First-principles data

Calculations on Na3RuCl7 (Cm) with r2SCAN+rVV10 yield a hole mass along the a-axis of 3.1 m_e and a hole effective mass along [010] of 5.4 m_e.